Computed values

* amorphous Ga-Zn oxide (Ga:Zn = 1:5), O atom (bonded to 4 Zn; 3.37 Å from the defect) at an O vacancy holding two H (charge +2; as one H on metal and a hydroxyl; the missing O was bonded to 1 Ga and 3 Zn; nearest metals Ga at 1.7 Å, Zn at 2.1 Å, Zn at 2.1 Å, Zn at 2.3 Å and Zn at 3.4 Å): HSE06 on r2SCAN geometries (remark: such values missed their lab check; a learned potential made the glass; the sign means little, as η is near 1) ¹⁷O quadrupole coupling constant (C_Q) 2.53 MHz
* amorphous InGaO_x (In/Ga = 1/5), O atom (bonded to 3 Ga at 1.85 to 1.92 Å), defect-free, quenched sample 8: r2SCAN with semicore states (remark: such values missed their lab check; a learned potential made the glass) ¹⁷O quadrupole coupling constant (C_Q) 4.73 MHz
* amorphous InGaO_x (In/Ga = 2/1), O atom (bonded to 2 In and 2 Ga; 3.54 Å from the defect) at interstitial H (charge -1; as H on metal; nearest metals In at 1.8 Å, In at 2.0 Å, In at 2.1 Å, Ga at 3.2 Å and In at 3.5 Å): HSE06 on r2SCAN geometries (remark: such values missed their lab check; a learned potential made the glass; usually not the lowest form at this charge) ¹⁷O quadrupole coupling constant (C_Q) 3.30 MHz
* amorphous In-Ga oxide (In:Ga = 1:2), O atom (bonded to 2 In and 1 Ga at 1.85 to 2.20 Å), defect-free, quenched sample 7: LAK on r2SCAN geometries (remark: such values missed their lab check; a learned potential made the glass) ¹⁷O quadrupole coupling constant (C_Q) 4.34 MHz
* amorphous In-Ga-Zn oxide (In:Ga:Zn = 3:1:1), O atom (bonded to 2 In, 1 Ga and 1 Zn; 3.56 Å from the defect) at an O vacancy with one H 2.8 Å away (charge -1; as H on metal; the missing O was bonded to 3 In; the metals nearest to the vacant site are In at 1.6 Å, In at 1.8 Å, In at 2.3 Å, In at 3.2 Å and Ga at 3.6 Å): LAK on r2SCAN geometries (remark: such values missed their lab check; a learned potential made the glass; it may ionize in a larger cell; metals trap two of the electrons, and in HSE06 such forms are almost never as stable as charge +1; the sign means little, as η is near 1) ¹⁷O quadrupole coupling constant (C_Q) 2.71 MHz
* amorphous GaZnO_x (Ga/Zn = 2/1), O atom (bonded to 2 Ga and 1 Zn; 3.00 Å from the defect) at an O vacancy (charge 0; the missing O was bonded to 2 Ga and 1 Zn; nearest metals Ga at 1.5 Å, Ga at 1.5 Å, Zn at 2.3 Å, Ga at 2.9 Å and Ga at 3.3 Å): LAK on r2SCAN geometries (remark: such values missed their lab check; a learned potential made the glass) ¹⁷O quadrupole coupling constant (C_Q) 4.70 MHz
* amorphous InZnO_x (In/Zn = 2/1), O atom (bonded to 3 In and 1 Zn; 3.03 Å from the defect) at an O vacancy (charge +2; the missing O was bonded to 4 In; nearest metals In at 2.3 Å, In at 2.4 Å, In at 2.5 Å, In at 2.8 Å and Zn at 3.4 Å): LAK on r2SCAN geometries (remark: such values missed their lab check; a learned potential made the glass) ¹⁷O quadrupole coupling constant (C_Q) -1.79 MHz
* amorphous oxide with a metal composition of In:Ga:Zn = 3:2:1, O atom (bonded to 2 In and 2 Ga; 2.75 Å from the defect) at an O vacancy (charge 0; the missing O was bonded to 1 In and 2 Ga; nearest metals Ga at 1.5 Å, In at 1.9 Å, Ga at 2.2 Å, Ga at 3.4 Å and Ga at 3.5 Å): LAK on r2SCAN geometries (remark: such values missed their lab check; a learned potential made the glass) ¹⁷O quadrupole coupling constant (C_Q) 3.16 MHz
* amorphous oxide with a metal composition of In:Ga:Zn = 1:3:6, O atom (bonded to 1 Ga and 2 Zn; 3.30 Å from the defect) at an O vacancy holding two H (charge 0; as two H on metals; the missing O was bonded to 4 Zn; nearest metals Zn at 1.8 Å, Zn at 2.1 Å, Zn at 2.4 Å, Zn at 2.8 Å and Ga at 3.4 Å): LAK on r2SCAN geometries (remark: such values missed their lab check; a learned potential made the glass) ¹⁷O quadrupole coupling constant (C_Q) 4.73 MHz
* amorphous In-Ga-Zn oxide (In:Ga:Zn = 1:2:1), O atom (bonded to 2 Ga and 1 Zn at 1.83 to 1.92 Å), defect-free, quenched sample 5: r2SCAN with semicore states (remark: such values missed their lab check; a learned potential made the glass) ¹⁷O quadrupole coupling constant (C_Q) -4.21 MHz
* amorphous oxide with a metal composition of In:Ga:Zn = 1:4:1, O atom (bonded to 1 In and 2 Ga; 2.71 Å from the defect) at interstitial H (charge -1; as H on metal; nearest metals In at 1.8 Å, Ga at 2.2 Å, Ga at 2.5 Å, Ga at 2.7 Å and In at 2.8 Å): r²SCAN (remark: such values missed their lab check; a learned potential made the glass; usually not the lowest form at this charge; includes a lasting rearrangement of the glass; the sign means little, as η is near 1) ¹⁷O quadrupole coupling constant (C_Q) 5.98 MHz, electric field gradient asymmetry parameter 0.91
* amorphous oxide with a metal composition of In:Ga:Zn = 2:3:1, O atom (bonded to 2 In and 2 Ga at 1.96 to 2.35 Å), defect-free, quenched sample 3: r2SCAN with semicore states (remark: such values missed their lab check; a learned potential made the glass) ¹⁷O quadrupole coupling constant (C_Q) -3.79 MHz
* non-crystalline In₂O₃, O atom (bonded to 4 In; 2.66 Å from the defect) at an O vacancy (charge 0; the missing O was bonded to 4 In; nearest metals In at 2.0 Å, In at 2.2 Å, In at 2.5 Å, In at 2.5 Å and In at 3.4 Å): HSE06 on r2SCAN geometries (remark: such values missed their lab check; a learned potential made the glass; it may ionize in a larger cell) ¹⁷O quadrupole coupling constant (C_Q) -1.71 MHz
* amorphous InZnO_x (In/Zn = 5/1), O atom (bonded to 4 In; 3.50 Å from the defect) at interstitial H (charge +1; as a hydroxyl; nearest metals In at 2.6 Å, In at 2.7 Å, In at 2.7 Å, In at 2.8 Å and In at 2.8 Å): LAK on r2SCAN geometries (remark: such values missed their lab check; a learned potential made the glass) ¹⁷O quadrupole coupling constant (C_Q) -2.45 MHz
* amorphous GaZnO_x (Ga/Zn = 1/1), O atom (neighbours Ga at 1.88 Å (which has 4 O), Zn at 1.95 Å (4 O), Zn at 2.08 Å (4 O), Zn at 2.14 Å (4 O); 2.4 Å from the defect) at interstitial H (charge -1; as H on metal; nearest metals Zn at 1.6 Å, Zn at 1.8 Å, Ga at 3.1 Å, Ga at 3.1 Å and Zn at 3.3 Å): HSE06 on r2SCAN geometries (remark: such values missed their lab check; a learned potential made the glass; usually not the lowest form at this charge) ¹⁷O quadrupole coupling constant (C_Q) 3.65 MHz, electric field gradient asymmetry parameter 0.56
* amorphous GaZnO_x (Ga/Zn = 5/1), O atom (bonded to 2 Ga and 1 Zn; 3.22 Å from the defect) at an O vacancy (charge 0; the missing O was bonded to 3 Ga; nearest metals Ga at 1.5 Å, Ga at 1.5 Å, Ga at 2.0 Å, Ga at 3.2 Å and Zn at 3.3 Å): r²SCAN (remark: such values missed their lab check; a learned potential made the glass) ¹⁷O quadrupole coupling constant (C_Q) -4.91 MHz, electric field gradient asymmetry parameter 0.79
* amorphous In-Ga oxide (In:Ga = 3:1), O atom (bonded to 2 In and 2 Ga at 1.99 to 2.14 Å), defect-free, quenched sample 8: r2SCAN with semicore states (remark: such values missed their lab check; a learned potential made the glass) ¹⁷O quadrupole coupling constant (C_Q) -0.89 MHz
* amorphous oxide with a metal composition of In:Ga:Zn = 1:3:2, O atom (bonded to 1 Ga and 3 Zn; to 2 Ga and 1 Zn without the defect; 3.41 Å from the defect) at interstitial H (charge +1; as a hydroxyl; nearest metals Ga at 2.3 Å, Zn at 2.4 Å, Zn at 2.4 Å, Ga at 2.7 Å and Zn at 2.7 Å): LAK on r2SCAN geometries (remark: such values missed their lab check; a learned potential made the glass; the sign means little, as η is near 1) ¹⁷O quadrupole coupling constant (C_Q) 1.94 MHz
* amorphous Ga2O3, O atom (bonded to 2 Ga at 1.79 to 1.84 Å), defect-free, quenched sample 6: r2SCAN with semicore states (remark: such values missed their lab check; a learned potential made the glass) ¹⁷O quadrupole coupling constant (C_Q) -5.96 MHz
* amorphous In-Ga-Zn oxide (In:Ga:Zn = 2:1:3), O atom (bonded to 2 In, 1 Ga and 1 Zn at 1.95 to 2.49 Å), defect-free, quenched sample 3: LAK on r2SCAN geometries (remark: such values missed their lab check; a learned potential made the glass; the sign means little, as η is near 1) ¹⁷O quadrupole coupling constant (C_Q) 2.85 MHz